{"formula": "B4P2AsSb", "sg": "P3m1", "xc": "PET-OMat-S (machine-learned potential)", "remark": "without LO-TO splitting", "highest zone-center phonon [cm-1]": 740}
{"formula": "Ti3Fe2Pd", "sg": "P4/mmm", "case": "+3% biaxial strain in the (001) plane, other dimensions held", "xc": "DFT (r2SCAN)", "mean distance to the nearest neighbour [Å]": 2.625, "shortest distance from Pd to its first shell of neighbours [Å]": 2.834, "longest distance from Pd to its first shell of neighbours [Å]": 2.978}
{"formula": "Ga6N2P3As", "sg": "P3m1", "case": "+4.5% shear strain between [1-100] and [0001]", "xc": "DFT-PBEsol", "calculated band gap [eV]": 0.00}
{"formula": "VRu3", "sg": "Pm-3m", "xc": "MS-PBEl", "calculated band gap [eV]": 0.00}
{"formula": "ZrGeO4", "sg": "P2_1/c", "xc": "DFT (r2SCAN)", "hole mass (harmonic mean over directions) [m_e]": 1.929}
{"formula": "HfSSe", "sg": "P6_3mc", "case": "-0.75% uniaxial strain along [1-100]", "xc": "DFT (LDA)", "volume [Å³/atom]": 22.3}
{"formula": "ordered BaSrSi0.5Ge0.5S4", "sg": "Pm", "xc": "DFT-PBEsol", "volume [Å³/atom]": 25.5}
{"formula": "N2O", "sg": "Pnma", "case": "at 8 GPa", "xc": "HSE06+D3", "volume [Å³/atom]": 11.0}
{"formula": "CoCu3", "sg": "Pm-3m", "xc": "MN15-L", "magnetic moment [μB/atom]": 0.47}
{"formula": "ZrSn2S4Se2", "sg": "C2/m", "case": "+1.5% biaxial strain in the (001) plane", "xc": "PET-MAD-S 1.6+D3(BJ) (machine-learned potential)", "volume [Å³/atom]": 24.5}
{"formula": "B2 FeAl", "xc": "RPA@PBEsol", "remark": "doubtful: it includes the strain energy of another functional's geometry", "energy relative to the Pnma structure [meV/atom]": -41.77}
{"formula": "BaAl2Zr2O8", "sg": "P-3", "xc": "rigid-ion Morse (force field)", "volume [Å³/atom]": 17.9}
{"formula": "Hf6WSi", "sg": "Pm-3", "xc": "BEEF-vdW", "density of states within about 0.2 eV of the Fermi level [states/eV per atom]": 1.582}
{"formula": "NbNi3", "sg": "R-3m", "xc": "OFR2", "remark": "doubtful: it includes the strain energy of another functional's geometry", "energy relative to the P21/m structure [meV/atom]": 39.87}
{"formula": "TiNb3S4Se4", "sg": "P3m1", "case": "at 6 GPa", "xc": "HSE06+D3(BJ)", "volume [Å³/atom]": 17.9}
{"formula": "SrZrSb", "sg": "I4/mmm", "case": "+3.6% biaxial strain in the (001) plane, other dimensions held", "xc": "DFT (r2SCAN)", "density of states within about 0.2 eV of the Fermi level [states/eV per atom]": 0.929, "energy relative to the unstrained cell [meV/atom]": 26.50, "mean in-plane stress, positive in tension [GPa]": 3.774}
{"formula": "Sr10N4SeS3", "sg": "P1", "case": "-3% biaxial strain in the (010) plane", "xc": "PET-OMAD-S (machine-learned potential)", "energy relative to the unstrained cell [meV/atom]": 14.67, "mean in-plane stress, positive in tension [GPa]": -3.307}
{"formula": "ordered Hf0.75Ti0.25TaSi", "sg": "Amm2", "case": "-2% uniaxial strain along [010]", "xc": "DFT-PBEsol", "density of states within about 0.4 eV of the Fermi level [states/eV per atom]": 0.496, "energy relative to the unstrained cell [meV/atom]": 7.984, "uniaxial stress, positive in tension [GPa]": -7.547}
{"formula": "In3Ga4P3Sb4", "sg": "R3m", "case": "at 6 GPa", "xc": "DFT-PBEsol", "volume [Å³/atom]": 24.9}
{"formula": "PbSnO3", "sg": "R-3c", "case": "at 6 GPa", "xc": "WC", "remark": "doubtful: it includes the strain energy of another functional's geometry", "enthalpy relative to the Fd-3m structure [meV/atom]": -149.8}
{"formula": "ordered Ge0.5Sn0.5STe", "sg": "P-3m1", "case": "on the lattice of HfSnS2Te2", "xc": "r2SCAN+D3(BJ)", "mean distance to the nearest neighbour [Å]": 2.696, "mean distance from the Ge site to its 6 nearest neighbours [Å]": 2.778}
{"formula": "Bi2SO5", "sg": "P1", "xc": "DFT-PBEsol", "transverse speed of sound in a polycrystal [km/s]": 1.979, "elastic Debye temperature [K]": 271.1}
{"formula": "CsCl-type IrAl", "case": "+3% uniaxial strain along [110]", "xc": "DFT-PBEsol", "remark": "doubtful", "density of states within about 0.2 eV of the Fermi level [states/eV per atom]": 0.398}
{"formula": "BaCaBiBr", "sg": "R-3m", "case": "-1.5% uniaxial strain along [1-100]", "xc": "DFT (r2SCAN)", "volume [Å³/atom]": 39.7}
{"formula": "Zr2Sn", "sg": "Pnma", "xc": "DFT (LDA)", "volume [Å³/atom]": 21.3}
{"formula": "Sn2CdBi2", "sg": "I4/mmm", "xc": "DFT (r2SCAN)", "formation energy [eV/atom]": 0.24}
{"formula": "Cd2Hg3ZnS6", "sg": "Cm", "case": "at 4 GPa", "xc": "DFT-PBEsol", "volume [Å³/atom]": 22.8}
{"formula": "hexagonal GeSb4Te7", "sg": "P-3m1", "case": "+2.25% shear strain between [11-20] and [1-100]", "xc": "hybrid DFT (HSE06)", "calculated smallest direct gap [eV]": 0.468}
{"formula": "CaS2C2O6F6", "sg": "R-3", "case": "+2.4% biaxial strain in the (0001) plane, other dimensions held", "xc": "evGW@r2SCAN", "calculated band gap [eV]": 11.23}
{"formula": "Nb2Ir2GaBi", "sg": "I-42d", "xc": "DFT (LDA)", "formation energy [eV/atom]": -0.34}
{"formula": "L10 NiMn", "sg": "P4/mmm", "case": "on the lattice of RuMn", "xc": "MVS", "magnetic moment [μB/atom]": 0.00}
{"formula": "Mn2Ga3", "sg": "P4/m", "case": "spins alternating (001) planes", "xc": "DFT (r2SCAN)", "density of states within about 0.4 eV of the Fermi level [states/eV per atom]": 0.351, "largest spin moment on one atom [μB]": 3.436, "energy relative to the ferromagnetic start [meV per Mn atom]": -80.99}